DFT results

Crystal & Case & Theory & Remark & Energetically favored charge state with the Fermi level at the top of the valence band of amorphous Al2O3 [e] & Equilibrium charge state at EF = EC in a-Al2O3 [e] \\
\hline
O vacancy near the amorphous Al2O3/amorphous SiO2 interface & d = 1.2 Å from interface 2 into a-Al2O3, local coordination 2 × Al & DFT-HSE06 & one site in one model; shallow levels aren't counted; includes a wider rearrangement of the stack; a lower structure may be missing & 2 & 0.00 \\